First-principles data

SnGeC₂ (P3m1), Ge-site Al (site 2 of 2), 1/8 substitution; PBE+D3(BJ) (remark: doubtful: it includes the strain energy of another functional's geometry); substitution energy -0.18 eV
Ba₃Sr₃Pb₂O₂ (barium strontium lead oxide) (P4̄m2); SevenNet-l3i5 (machine-learned potential); elastic stiffness c44 16.71 GPa; ν (Hill average) 0.302
Ta₂C (tantalum carbide) (Fd3̄m), (001) facet, t_film = 6.6 Å; optB88-vdW; N(E) within ~0.2 eV of EF 0.691 states/eV per atom
MoP (P3m1), neutral P vacancy, 36-atom cell, P-rich; GGA-PBE; E_form 3.01 eV
CaCo2As2 (I4/mmm), (101) surface, 7.4 Å film; DFT-LDA; E_vac − EF 4.72 eV
HfZrC (Pmn21); DFT-LDA; cell length a 3.318 angstrom; cell parameter along the b axis 5.377 angstrom; unit-cell parameter c 5.375 angstrom; mass density 9.755 g cm⁻³; mean nearest-neighbour (NN) spacing 2.253 angstrom; min. internuclear distance 2.241 angstrom
Ta₆CN₂ (P312), neutral C-on-N antisite (site 1 of 2), 27-atom simulation cell; GGA-PBEsol; N(E) within ~0.4 eV of EF 0.311 states/eV per atom
4H-SiC (P63mc), neutral Si interstitial, 32-atom cell, C-rich; GGA-PBE; E_form 9.98 eV